Q: What does BEEF-vdW on rev-vdW-DF2 geometries give for an ordered monolayer of the carboxylic acid C7H6O2 (R-COOH → RCOO* + H*, R = phenyl, H* on a surface anion) on rutile TiO2, clean (110) surface (remark: this kind of calculation missed its lab check; sensitive to the slab's thickness; at one density or more, not every molecule is bonded to the surface; at one density or more, protons moved, so the layer isn't quite the equation's product)?
A: The energetically most favorable coverage on a per-molecule basis (out of 2.61, 3.49 and 5.23) is 2.61 molecules/nm².

Task: estimate the r²SCAN result for a lanthanum–tantalum defect pair (La_Hf–Ta_Hf) in HfZrO4 (HZO) (Pc) (an ordered alloy, in its lowest form at each charge) (remark: the spin is unsure; not checked against measurements).
Answer: relaxation volume of the defect with charge -2, electron chemical potential at the VBM 14.2 Å^3, charge-state -2 relaxation volume, Fermi level pinned to the conduction band edge 10.0 Å^3, dE_f/dε_∥ ((001) biaxial strain, tension positive, charge state -2, E_F = E_VBM) -163 meV/% and strain derivative of the defect formation energy under uniaxial tension along [100], charge state -2, Fermi level at the VBM -25 meV/%